According to r²SCAN+rVV10, the Ir(111)/Pca2_1-Hf0.5Zr0.5O2(111)/Ir(111) junction in short circuit (6 cation planes thick, ordered alloy, fcc Ir strained to fit the film, abrupt single-domain model, polarization counted from cubic fluorite, with 1/2 O removed and 1/2 F added for each outermost cation at its top interface, polarized away from the top interface) (remark: not checked against measurements) has an out-of-plane polarization in the film's middle as a share of the bulk's of 112 %. At the r²SCAN+rVV10 level, the Rh(111)/Pca2_1-Hf0.5Zr0.5O2(111)/Rh(111) junction in short circuit (6 cation planes thick, ordered alloy, fcc Rh strained to fit the film, abrupt single-domain model, polarization counted from cubic fluorite, with 1/2 O added and 1/2 H added for each outermost cation at its top interface, polarized toward the top interface) (remark: not checked against measurements) shows an out-of-plane polarization in the film's middle as a share of the bulk's of 115 %. At the r²SCAN+rVV10 level, a ferroelectric Pca2_1 Hf0.5Zr0.5O2(001) film sandwiched between W(110) electrodes under short-circuit conditions (8 cation planes thick, ordered alloy, bcc W strained to fit the film, abrupt single-domain model, polarization counted from cubic fluorite, with Sr in place of all the outermost cations and 1 O removed for each outermost cation at its top interface, polarized toward the top interface) (remark: not checked against measurements; the film became distorted at an interface) shows an out-of-plane polarization in the film's middle as a share of the bulk's of 120 %. According to r²SCAN+rVV10, a shorted MIM structure with VN(001) plates and a (001)-oriented P4mm PbZr0.5Ti0.5O3 insulator (17 cation planes thick, ending in (Zr,Ti)O2, ordered alloy, rock-salt VN strained to fit the film, abrupt single-domain model) (remark: not checked against measurements; carriers spilled into the film in r2SCAN+rVV10, so barriers and fields reflect a pinned band edge, not the interface) has an out-of-plane polarization in the film's middle as a share of the bulk's of 94 %.